[DFT-PBEsol] V₂Mn (I4/mmm, tetragonal), (110)-plane biaxial strain: -1%: volume = 11.8 Å³/atom
[revPBE0+SOC] Cd₂Hg₂STe₃ (R3m, rhombohedral): theoretical smallest direct gap = 0.357 eV
[MACE-MPA-0 (machine-learned potential)] ZrFe₄Au (F-43m, cubic): formation energy = -0.17 eV/atom
[MACE-MPA-0 (machine-learned potential)] TaZrCN (P6₃mc, hexagonal): formation energy = -1.03 eV/atom
[DFT (r2SCAN)] MgZnSe₂ (R3m, rhombohedral), (0001)-plane biaxial strain: -1.2%: volume = 24.1 Å³/atom
[Stillinger-Weber (force field)] Hg3ZnSe4 (R3m), -1% biaxial strain in the (11-20) plane (remark: without LO-TO splitting): highest zone-center phonon frequency = 316 cm-1
[DFT (LDA)] HfV3N2 (Amm2): density of states within about 0.2 eV of the Fermi level = 0.879 states/eV per atom
[TM] MgNi2Si2 (I4/mmm): formation energy = -0.43 eV/atom
[TPSSh] Br₂ICl (C2/m, monoclinic), (001)-plane biaxial strain: -3%: theoretical band gap = 2.03 eV
[DFT (r2SCAN)] TiPdAs (P-62m): formation energy = -0.79 eV/atom
[DFT (LDA)] Sr2CoAuC (P4/mmm): volume = 20.3 Å³/atom
[DFT (r2SCAN)] Rh₂PdZn₃ (P4/mmm, tetragonal), under an applied pressure of 4 GPa (remark: without LO-TO splitting): highest zone-center phonon frequency = 236 cm-1
[DFT (r2SCAN)] BaAl₂Se₄ (Cccm, orthorhombic) (remark: without LO-TO splitting): highest zone-center phonon frequency = 435 cm-1
[PET-OMat-S (machine-learned potential)] Cd₃HgS₃Te (Pc, monoclinic): bulk modulus = 47 GPa
[vdW-DF-cx] LiVCoAl (F-43m), +2.4% biaxial strain in the (001) plane, other dimensions held: energy relative to the unstrained cell = 13.17 meV/atom, mean in-plane stress, positive in tension = 7.279 GPa
[DFT-PBEsol] Na₂Bi₂O₂SSe (P4mm, tetragonal) (remark: doubtful: it includes the strain energy of another functional's geometry): formation energy = -0.93 eV/atom
[HSEsol] FeNi₅ (P4/mmm, tetragonal): volume = 10.7 Å³/atom
[hybrid DFT (HSE06)] Mg₂AsH (R-3m, rhombohedral) (remark: without LO-TO splitting): highest zone-center phonon frequency = 673 cm-1
[DFT (r2SCAN)] Sr₂BiTaO₆ (Fm-3m, cubic): volume = 15.4 Å³/atom
[DFT (r2SCAN)] rocksalt NaBr, -1% uniaxial deformation along [110]: density = 3.293 g/cm³, mean distance to the nearest neighbour = 2.955 Å, shortest distance from Na to its first shell of neighbours = 2.955 Å, longest distance from Na to its first shell of neighbours = 2.970 Å, mean transverse strain = 0.212 %; vs experiment: unstrained NaBr (NaCl structure, Fm-3m): density = 3.2 g/cm³
[PET-OMat-S (machine-learned potential)] LiTlC (F-43m): longitudinal speed of sound in a polycrystal = 4.094 km/s, transverse speed of sound in a polycrystal = 2.505 km/s, elastic Debye temperature = 336.9 K
[DFT (r2SCAN)] TaCr₇ (I4/mmm, tetragonal): density of states within about 0.2 eV of the Fermi level = 0.563 states/eV per atom
[DFT (r2SCAN)] Mg₄SnSe₂Te₃ (R3m, rhombohedral): formation energy = -0.97 eV/atom
[SCAN] YScGa (P4/nmm): volume = 23.8 Å³/atom
[DFT (r2SCAN)] Sc₄MgAg (P4/mmm, tetragonal) (remark: doubtful): resistivity from phonons at 300 K (in the basal plane) = 87.26 μΩ cm, resistivity from phonons at 300 K (along c) = 207.9 μΩ cm, electron-phonon coupling constant λ = 1.081, electrons' mean free path at 300 K = 1.383 nm
[hybrid DFT (HSE06)] PbGaAlSe4 (P4/nbm), on the lattice of PbGaAlS4 (remark: without LO-TO splitting): highest zone-center phonon frequency = 419 cm-1
[DFT (LDA)] Ga₂In₂AsSb₃ (R3m, rhombohedral): theoretical band gap = 0.00 eV
[hybrid DFT (HSE06)] Pb₂SnGeAs₄ (I-4, tetragonal): volume = 28.4 Å³/atom
[HISS] Be₂SnZn₂S₅ (Imm2, orthorhombic): theoretical smallest direct gap = 1.246 eV
[hybrid DFT (HSE06)] Cs₃RbAs₄H₄ (P1, triclinic), under an applied pressure of 2 GPa: volume = 25.2 Å³/atom
[DFT (LDA)] Rb2Zn2H4ClF (I4/mmm): formation energy = -0.76 eV/atom
[DFT (r2SCAN)] WNiCu₂ (P4mm, tetragonal): volume = 12.3 Å³/atom